DFT results

At the transition-state theory on optB88-vdW//r2SCAN+rVV10 (no better than guessing on published processes) level, the initial uptake of RuO4 after the inhibitor 2,2,6,6-tetramethyl-3,5-heptanedione (enol) (100 Pa; a layer with a one-molecule gap in each cell wherever it stays) on clean Ru(0001) vs. amorphous SiO$_2$ with 4.1 OH/nm² (precursor at 10 Pa) (remark: r2SCAN+rVV10 missed its lab check on sticking probabilities; first steps on ideal surfaces, not a film's selectivity; one patch of a glass that a learned potential made; the limits are for a further step that takes 1 s or no time; the slab has a lower form; this approach missed its lab check on selectivity; uptake on Ru(0001) is rough; uptake on SiO2 is rough) shows a lower bound on the orders of magnitude by which uptake is faster on Ru(0001) than on SiO$_2$ at 150 °C of 10.1, a lower bound on the orders of magnitude by which uptake is faster on Ru(0001) than on SiO$_2$ at 250 °C of 2.4, a lower bound on the orders of magnitude by which uptake is faster on Ru(0001) than on SiO$_2$ at 350 °C of 2.6, a log10(uptake rate on Ru(0001) / uptake rate on SiO$_2$) at 150 °C, upper limit of 22.2, a log10(uptake rate on Ru(0001) / uptake rate on SiO$_2$) at 250 °C, upper limit of 5.1 and a log10(uptake rate on Ru(0001) / uptake rate on SiO$_2$) at 350 °C, upper limit of 6.9.